| compound | space group | system | method | maximum host-atom displacement [Å] |
|---|---|---|---|---|
| MgCdS₂ | P3m1 | neutral S self-interstitial (Sᵢ), 36-atom simulation cell | DFT (LDA) | 1.059 |